First-principles data

Calculations on the reaction O-H* + MoCl5 → O-MoCl4* + HCl on aminated monoclinic HfO2(001) surface with 3.8 NH2 and 3.8 OH groups per nm² (all in bridging sites) (in-plane cell area 1.06 nm², pressure of the gas 10 Pa) with transition-state theory on rev-vdW-DF2//r2SCAN+rVV10 (remark: this method missed its lab check on sticking probabilities; the adsorbed molecule has a nearly broken bond; the slab has a lower form; with estimated vibrations) yield a lg(r_net / s⁻¹) per site, competing pathways excluded, T = 150 °C of 4.2, a lg(r_net / s⁻¹) per site, competing pathways excluded, T = 250 °C of 4.1, a lg(r_net / s⁻¹) per site, competing pathways excluded, T = 350 °C of 4.1 and a lg(r_net / s⁻¹) per site, competing pathways excluded, T = 450 °C of 4.0.